Calculations on an O atom (bonded to 2 In, 1 Ga and 1 Zn; 3.11 Å from the defect) at an O vacancy (charge 0; the missing O was bonded to 2 In and 2 Zn; nearest metals In at 1.7 Å, Zn at 1.8 Å, In at 2.4 Å, Ga at 3.0 Å and Zn at 3.5 Å) in a-InGaZnO4 with HSE06 on r²SCAN geometries (remark: such values missed their lab check; a learned potential made the glass; includes a lasting rearrangement of the glass) yield a C_Q (e²qQ/h) of ¹⁷O of 3.38 MHz.

With HSE06 on r²SCAN geometries, we obtain for an O atom (bonded to 2 Ga and 1 Zn; 2.86 Å from the defect) at interstitial H (charge -1; as a hydroxyl; nearest metals Ga at 2.3 Å, Ga at 2.4 Å, Ga at 2.4 Å, Ga at 2.9 Å and Ga at 3.0 Å) in amorphous Ga-Zn oxide (Ga:Zn = 5:1) (remark: such values missed their lab check; a learned potential made the glass; metals trap two of the electrons, and in HSE06 such forms are almost never as stable as charge +1) a C_Q (e²qQ/h) of ¹⁷O of 4.94 MHz.

With PBEsol + a wind-force scattering model, we obtain for the hop of a host Al atom into an adjacent Al vacancy in Al-Ti compound Al3Ti (I4/mmm, no. 139) (Al(4d) → equivalent Al(4d) in the Al3Ti-type (D0_22) structure, d = 2.71 Å, jump vector (-0.5, -0.5, 0) in units of a, b, c) (remark: the same calculation in r2SCAN missed its lab check; the scattering model may not suit this case; its sign is often wrong in transition metals) a wind effective charge–resistivity product K for current along the hop direction (negative if the atom is pushed with the electrons) of -122 μΩ cm.

With r2SCAN meta-GGA, we obtain for fcc Ir(110) capped with a thin melt-quenched IrO2 layer (film areal density 43×10¹⁴ cm⁻², averaged over 2 structural models, A = 125 Å²) (remark: not checked against measurements; a learned potential made the layer) a k∥-conserving fraction of electron reflection of 0.34 and an interband reflection probability of electrons of 0.46.